Computed values

Tl2YGaCl6 (R-3) by r²SCAN+rVV10 -> distance to the next valence band 0.91 eV
Mg4RhSn2 (Cmmm) by r²SCAN -> interband ε2 (0.5 eV) 29, interband ε2 (0.75 eV) 22, interband ε2 (1 eV) 23, interband ε2 (1.25 eV) 17, interband ε2 (1.5 eV) 22, interband ε2 (2 eV) 17
Fr2SeBr4Cl2 (I4/mmm) by r²SCAN+rVV10 -> distance to the next valence band 0.29 eV
ZrTi2Ni4As4 (Pm) by HSE06 -> theoretical band gap 0.00 eV
V3Cr3Mn2 (Pmmm) by r²SCAN -> absorption of a small sphere in water (400 to 700 nm) 8.5 μm²/μm³, absorption of a small sphere in water (700 to 1350 nm) 4.8 μm²/μm³
Sr2Cr2O7 (C2/m) by r²SCAN+U -> hole mass (at 23° from the normal to the bc plane) 23 m_e, hole mass (at 23° from c) 41 m_e, hole mass (along b) 47 m_e
Na4Mg(SCN)6 (P-31c) by r²SCAN + SOC -> r2SCAN gap with the coupling 4.89 eV
Rb2Tl2ZnF6 (C2/m) by HSE06 -> theoretical band gap 4.70 eV
Ba2IrSi (P-3m1) by r²SCAN -> theoretical band gap 0.00 eV
Rb3HgCl5 (I4/mcm) by r²SCAN+rVV10 -> theoretical band gap 2.99 eV
half-Heusler NdPdBi by r²SCAN+rVV10 -> distance to the next valence band 0.00 eV
CmCl3 (P63/m) by r²SCAN -> hole mass (in the ab plane) 4.4 m_e, hole mass (along c) 2.9 m_e
Cm6TeO12 (R-3) by r²SCAN -> distance to the next valence band of its spin 0.00 eV
NiPdAuSn (F-43m) by r²SCAN -> permittivity at 633 nm (ε1) -1.0, permittivity at 633 nm (ε2) 13
MgGa6Al (P4/mmm) by r²SCAN -> electrons per atom (filled shells, Ga 4s) 1.1, band centre from the Fermi level (filled shells, Ga 4s) -6.33 eV, electrons per atom (filled shells, Ga 4p) 2.2, band centre from the Fermi level (filled shells, Ga 4p) -3.98 eV, electrons per atom (filled shells, Al 3p) 2.0, band centre from the Fermi level (filled shells, Al 3p) -4.28 eV
V2MoCr3 (Cmmm) by r²SCAN -> mean interband ε2 from 800 to 2500 nm 21
YMgAgGa (F-43m) by r²SCAN (remark: metallic, and in good metals electrons carry most of the heat) -> bulk over shear modulus 2.29, longitudinal sound speed 4.37 km/s, transverse sound speed 2.29 km/s, mean sound speed 2.57 km/s, Debye temperature 279 K, minimum lattice thermal conductivity 0.66 W/(m K)
LaRuAl5 (P4/mmm) by r²SCAN -> mean interband ε2 from 800 to 2500 nm 27
C7H18N2O6 (P21) by r²SCAN+rVV10 shifted to the HSE06 gap -> refractive index at 589 nm (at 9° from c) 1.52, refractive index at 589 nm (along b) 1.54, refractive index at 589 nm (nearly perpendicular to the bc plane) 1.59
RbZnMnCl5 (C2/c) by r²SCAN+U+rVV10 -> mean Bader basin volume (Rb) 27.2 Å³, mean Bader basin volume (Zn) 12.6 Å³, mean Bader basin volume (Mn) 11.6 Å³, mean Bader basin volume (Cl) 31.8 Å³
Mg16FeAl12 (R3m) by r²SCAN -> volume 19.3 Å³/atom
Pd13Si2 (P-1) by r²SCAN -> electrons per atom (filled shells, Pd 4d) 9.3, band centre from the Fermi level (filled shells, Pd 4d) -2.65 eV, electrons per atom (filled shells, Si 3p) 2.5, band centre from the Fermi level (filled shells, Si 3p) -4.72 eV
C12H7Cl4NO2S (P-1) by r²SCAN+rVV10 shifted to the HSE06 gap -> onset of direct absorption at 1 per μm 4.10 eV, theoretical onset above band gap 0.11 eV, onset of direct absorption at 10 per μm 4.69 eV, direct absorption at 589 nm 0.00 per μm, efficiency of an ideal solar cell 0.5 μm thick by direct absorption 0.0 %
Ta3Rh (P4/mmm) by r²SCAN -> field gradient Vzz (Rh) -9.92 ×10²¹ V/m², field gradient's asymmetry (Rh) 0.00